2 H at a regular Si–Si bond near the interface of SiO<sub>2</sub> on Si<sub>0.75</sub>Ge<sub>0.25</sub>(001) held at the Si lattice constant by strain (distance from interface 1 into the Si<sub>0.75</sub>Ge<sub>0.25</sub>: 1.5 Å) was studied in r2SCAN (remark: one site in one model; shallow levels aren't counted; includes a wider rearrangement of the stack; its depth differs with its charge), where its equilibrium defect charge state across the full band gap of Si<sub>0.75</sub>Ge<sub>0.25</sub> equals 0.00 e.